Simulation summary

- LiV2O5 (space group Pmn21): r2SCAN meta-GGA total magnetic moment per atom 0.1 μ_B/atom